First-principles data

CH₂(ads) on CO-precovered Mo(110) with a CO areal density of 12.5 × 10^14 cm⁻², in-plane cell area 1.12 nm² by rev-vdW-DF2 -> shortest bond from adsorbate C to surface Mo 2.12 Å, shortest bond from adsorbate H to surface Mo 2.02 Å, longest C-H bond length within the adsorbate 1.15 Å